Computed values

DFT-r2SCAN run on Sc4CCl5 in C2/m finished: color coordinate L* = 64, a* = -13, b* value = 24, CIELAB chroma C* = 27
DFT-r2SCAN run on La3Cu2Al2 in Immm finished: color coordinate L* = 81, a* = -1, b* value = 4, CIELAB chroma C* = 4